We ran PET-OMat-S (machine-learned potential) on neutral V_O in CuO (copper monoxide) (P4₂/mmc) (32-atom host supercell, Cu-rich regime) and found that its E_form is 0.7 eV.

When a neutral Sc vacancy in LaScAl2O6 (Imm2) (40-atom cell, from the pure elements) is calculated with PBE, the E_form is 11.3 eV.

When neutral V_N in Ba₃N (P3̄1m) (24-atom host supercell, Ba-rich regime) is calculated with r2SCAN, the E_form is 0.6 eV.

When a neutral Ni vacancy in PdNiSi2 (Pmn21) (32-atom cell, from the pure elements) is calculated with PBE, the E_form is 1.9 eV.

When neutral Mgᵢ in MgZn₃O₄ (P3m1) (32-atom cell, μi = μi(pure element)) is calculated with PBEsol (remark: doubtful: the cell, or its vacuum, may be too small for this result), the E_form is 1.6 eV.

When neutral V_Hf in HfZrO₄ (hafnium zirconate) (P4̄m2) (24-atom cell, μi = μi(pure element)) is calculated with PW91, the E_form is 16.1 eV.

When neutral V_N in HfZrCN (P4/mmm) (32-atom cell, μi = μi(pure element)) is calculated with PET-OMat-S (machine-learned potential), the E_form is 3.6 eV.

When a neutral O vacancy (next to 1 Ge, 1 Si and 1 Sn) in SnGeSi2O8 (Immm) (36-atom cell, from the pure elements) is calculated with LAK (remark: doubtful: it includes the strain energy of another functional's geometry), the E_form is 4.6 eV.